r²SCAN+rVV10 predicts that a surface Si atom (bonded to 4 O, and to C of the adsorbate; 1.4 Å below the adsorbate-free surface's top heavy atom) beside intact adsorbed (2,4-dimethylpentadienyl)(ethylcyclopentadienyl)ruthenium on dried amorphous SiO2 substrate with exposed, strained silicon sites and 1.4 × 10¹⁴ free OH groups per cm² (coverage 0.69 per nm²) (remark: one small patch, and a learned potential made the glass; the surface is metastable, as it has a lower form) has a shortest bond length Si-O of 1.71 Å, a longest bond length Si-O of 1.77 Å and a bond length Si-C (to the adsorbate) of 1.96 Å.
rev-vdW-DF2 predicts that AlBr adsorbed on the Mo(321) surface (remark: this method missed its lab check; some starts fell apart, so it may be short-lived) has an adsorption energy (negative if bound) of -3.80 eV and a formation energy (against Al(s), HBr(g) and H2(g)) of -3.42 eV.
r²SCAN+rVV10 predicts that a surface Hf atom (bonded to 6 O, and to Cl of the adsorbate; 3.1 Å below the adsorbate-free surface's top heavy atom) beside intact adsorbed HfCl4 on am-HfO2 with a surface OH concentration of 6.7 per nm² (coverage 0.84 per nm²) (remark: one small patch, and a learned potential made the glass) has a shortest bond length Hf-O of 2.04 Å, a longest bond length Hf-O of 2.22 Å and a bond length Hf-Cl (to the adsorbate) of 2.75 Å.
r²SCAN+rVV10 gives adsorbed SiCl2 on bare Ru(0001) (coverage 0.99 per nm², reacted: split into SiCl (on Ru) and Cl (on Ru), 1 Si-Cl bond opened) (remark: this method missed its lab check; other products may be lower) a reactive adsorption energy from the gas (negative if exothermic) of -4.71 eV.
r²SCAN+rVV10 gives the perovskite polymorph of SrTiO3 ((111) film at +3% biaxial strain, space group Cc, pseudocubic axes a ≤ b ≤ c) (remark: this method missed its lab check; the cell is polar, so this may be a frozen ferroelectric's response; r2SCAN+rVV10 missed a lab check of how strain shifts anatase's soft mode; omits the quantum motion that keeps real SrTiO3 non-polar) a soft-mode frequency along a of 49 cm-1, a soft-mode frequency along b of 57 cm-1, a soft-mode frequency along c of 57 cm-1, a soft-mode share of the ionic permittivity along a of 0.12, a soft-mode share of the ionic permittivity along b of 0.27 and a soft-mode share of the ionic permittivity along c of 0.26.
r²SCAN + Landauer transport predicts that Mn occupying Al sites at a symmetric tilt boundary in CsCl-type RuAl (Σ = 5, boundary plane (310), tilt axis [001]) (1.18 solute atoms per nm²) (remark: this method missed its lab check on pure metals' clean boundaries; what a magnetic solute adds depends strongly on the functional; may not be converged) has a specific resistance of one spin channel alone (spin up) of 4.94 fΩ m² and a specific resistance of one spin channel alone (spin down) of 4.82 fΩ m².
RPBE on rescaled rev-vdW-DF2 geometries gives inward diffusion of O at the Al/Ir-terminated IrAl(110) surface (2.0 O atoms/nm², from its most stable site on the surface to that up to 2.15 Å deep) (remark: not checked against measurements) an overall barrier (without zero-point energy) of 3.73 eV.
transition-state theory on RPBE with PBEsol's prefactor gives Ir/Ir(110), single adatom (remark: the same calculation in r2SCAN+rVV10 missed its lab check on barriers) a rate per path of hopping in the easiest direction (25 °C) of 0.00013 s⁻¹, a rate per path of hopping in the easiest direction (100 °C) of 0.21 s⁻¹, a rate per path of hopping in the easiest direction (250 °C) of 910 s⁻¹ and a rate per path of hopping in the easiest direction (400 °C) of 94000 s⁻¹.
hybrid DFT (HSE06) predicts that SrPt5 in P6/mmm (r2SCAN structure) has a product ρλ of resistivity and mean free path (constant mean free path, along a) of 15.4 ×10⁻¹⁶ Ω m², a product ρλ of resistivity and mean free path (constant mean free path, along c) of 9.15 ×10⁻¹⁶ Ω m² and a product ρλ of resistivity and mean free path (constant mean free path, from the conductivity's mean over directions) of 12.5 ×10⁻¹⁶ Ω m².
optB88-vdW//rev-vdW-DF2 predicts that Me-amd/RhAl(110) (Al/Rh-terminated) (1.77 nm² cell, Me-amd: N,N'-dimethylacetamidinate) (remark: not checked against measurements; a forced packing, past saturation) has a mean formation energy per adsorbate (4.5 per nm², against CH4(g), NH3(g) and H2(g)) of 4.06 eV.
ωB97X-D3(BJ) predicts that gaseous GaMe(O2CH)⁺ (singlet, cation of: (formato)(methyl)gallium) has a Ga-C distance (center to ligand) of 1.910 Å, a Ga-O distance (center to ligand) of 1.932 Å, a C-Ga-O angle of 146 degrees and a O-Ga-O angle of 68 degrees.
DFT (r2SCAN) gives the C-for-Si substitution in the near-interface region of the SiO2/4H-SiC(1-100) stack (5.5 Å into the 4H-SiC from interface 1, at a site bonded to 4 C) (remark: one site in one model; the same calculation in HSE06 missed its lab check) an effective correlation energy U (charge 0) of 3.98 eV.
PBEsol ΔSCF on r²SCAN+rVV10 geometries gives a C atom (bonded to 3 H and N; one of 2 alike) of intact adsorbed SiMe3(NMe2) on am-Al2O3 with a surface OH concentration of 7.2 per nm² (coverage 0.90 per nm²) (remark: its lab check passed, but had no case like this; one small patch, and a learned potential made the glass; the surface is metastable, as it has a lower form) a core-level C 1s binding energy (from the vacuum level of the adsorbate-free surface, calibrated to one measured line) of 291.10 eV.
DFT (r2SCAN) gives an Al vacancy defect (Vac_Al) in orthorhombic Al2Ti in Cmmm, no. 65 (the 4j Al site, with the a axis shorter than b) a relaxation volume (216-site supercell) of -2.9 Å³ and a distance from the vacant site to the nearest Al atom of 2.65 Å.
PBEsol (partly with r²SCAN force constants) + T-matrix and Boltzmann transport gives substitutional Mg on the In site (Mg_In) in rhombohedral indium gallium zinc oxide (ZnInGaO4) in R3m, no. 160 (ordered model, charge -1, no free-carrier scattering, 1e20 defects/cm³, averaged over directions) (remark: the same calculation in r2SCAN missed its lab check on dopants that give free carriers; the defect's scattering is probably a little low; the real, disordered material conducts heat much less well) a lattice thermal conductivity at 300 K (free paths limited by boundaries to 20 nm) of 5.07 W/(m K), a lattice thermal conductivity at 300 K (free paths limited by boundaries to 100 nm) of 8.92 W/(m K) and a lattice thermal conductivity at 300 K (free paths limited by boundaries to 1000 nm) of 15.2 W/(m K).
CCSD(T)//ωB97X-D3(BJ) gives gaseous SnH2(AsH3) (name: (arsine)dihydridotin) (remark: not checked against measurements) a vertical ionization energy of 8.07 eV, an adiabatic ionization energy of 7.55 eV, an adiabatic electron affinity of 0.78 eV and an anion vertical detachment energy of 1.15 eV.
DFT (r2SCAN) predicts that the coherent twin boundary on (112) in Nb in Im-3m (after sliding sideways from the ideal structure) (remark: not checked against measurements) has a fault energy of 239 mJ/m².
HSE06-D3//r²SCAN+rVV10 gives SiH3(NMe2) adsorbed on Si(100)-(2×1), with one Cl on each dimer atom (coverage 0.85 per nm², intact) (remark: not checked against measurements) an adsorption energy (negative if bound) of -0.35 eV.
r²SCAN+rVV10//rev-vdW-DF2 predicts that the reaction Al(CH3)2Cl* + TiCl4* → Al(CH3)2Cl2* + TiCl3* on the Al-terminated Al3Ti(110) surface (remark: this method puts whole depositions too far uphill; an adsorbate has partly split; may include the slab's own magnetism) has a reaction energy (each species adsorbed separately) of 0.19 eV.
r²SCAN on HSE06 geometries gives substitutional Cl on the C site (Cl_C) in 4H-silicon carbide (4H polytype, charge 0, spin 1/2, on the hexagonal site of C, about Cs symmetry, nucleus: C with 4 Si at 1.83 to 1.90 Å, 1.83 Å from the atom with the most spin) (remark: in a test radical the isotropic part was over 25% off the all-electron value) an isotropic ¹³C hyperfine coupling a of 26.0 MHz and an axial ¹³C hyperfine coupling b (A∥ = a + 2b) of 2.69 MHz.
ωB97M-V/C-PCM//B3LYP-D4 predicts that Si-N bond breaking by OH⁻ (aqueous, SiO_xN_y cluster model Si(OSiH3)3-NHSiH3) (3 further explicit waters, etchant at 1 mol/L, associative path) (remark: this method missed its lab check; the change with temperature is unreliable; ωB97M-V's Si-N barriers are far below those from measured etch rates) has a log10 of the Eyring rate per bond in s⁻¹ (80 °C, 1 mol/L of etchant) of 5.3.
r²SCAN+rVV10 predicts that a gain peak (mostly the O-H stretch of OH bonded to Ge; the lower in wavenumber of 2 such) in the infrared difference spectrum (after less before, reacting groups only, field normal to the surface, 20 cm-1 line width) of the step O-H* + HfCl4 → O-HfCl3* + HCl on 2×1-reconstructed (100) face of germanium with each row consisting of identically oriented OH–Ge–Ge–H dimers (1.3 nm² cell) (remark: the product may have lower forms) has a harmonic wavenumber of 3702 cm-1.
DFT-PBEsol gives the band of the antisymmetric deformation of CH3 bonded to C (mixed with the umbrella of CH3 bonded to O; antisymmetric deformation of CH3 bonded to O; 5 modes per cell) at the reacting site after the step N-H* + Hf(MeCp)2Me(OMe) → N-Hf(MeCp)2(OMe)* + CH4 on β-Si3N4(0001) with surface densities of 6.0 nm⁻² for NH2 and 6.0 nm⁻² for NH (1.5 nm² cell) (remark: not checked against measurements; the product may have lower forms) an infrared intensity (per cell, field normal to the surface) of 8.4 km/mol.
rev-vdW-DF2 with HSE06 band edges predicts that substitutional vanadium on the Sb site in rhombohedral antimony telluride in R-3m, no. 166 (with the pure elements as reservoirs) (remark: an unsure finite-size correction; not checked against measurements) has a formation energy with Fermi level in mid gap of -0.17 eV and a most stable charge with Fermi level in mid gap of -1 e.